First-principles data

Formula & Case & Method & Energy of mixing from ZrTaSnS6 and ZrTaSnSe6 as such sheets [meV/atom] \\
\hline
ZrTaSnSe4S2 & sheet & MACE-MPA-0 (machine-learned potential) & -3.475 \\